At the r²SCAN+rVV10 level, a (22-1) slab of NaSbBr4 (P2/c) shows a surface energy of 0.21 J/m².
According to DFT (r2SCAN), the V_N[0] defect in ErZrN2 (R-3m) (remark: 4f moments left out) has a change of the net moment by a vacancy of 0.00 μB.